DFT results

Within r2SCAN+rVV10, a neutral Te atom on Si's site in H-terminated Si(001)-(2×1) under +1.5% in-plane strain (cell cross-section 2.44 nm² parallel to the surface) (remark: this method missed its lab check) is found to have a segregation energy from the ninth atomic layer to the top atomic layer (negative if favourable) of -0.74 eV, a segregation energy from the ninth atomic layer to the second atomic layer (negative if favourable) of -0.40 eV, a segregation energy from the ninth atomic layer to the third atomic layer (between the dimer rows) (negative if favourable) of -0.07 eV, a segregation energy from the ninth atomic layer to the fourth atomic layer (between the dimer rows) (negative if favourable) of -0.07 eV, a segregation energy from the ninth atomic layer to the fourth atomic layer (under a dimer row) (negative if favourable) of 0.18 eV and a segregation energy from the ninth atomic layer to the sixth atomic layer (negative if favourable) of 0.00 eV.